Simulation summary

carbon [#227], (111) surface, 12.3 Å layer with hydrogen surface passivation by RPBE -> theoretical smallest direct gap 2.578 eV [experiment: bulk C (diamond, Fd-3m): smallest direct gap = 7.0 eV (approximate, optical spectrum threshold)]
arsenic triselenide [#14], two-dimensional crystal, 1-layer by HSE06@PBE -> theoretical band gap 2.19 eV [experiment: bulk As2Se3 (P21/c): band gap = 1.8 eV]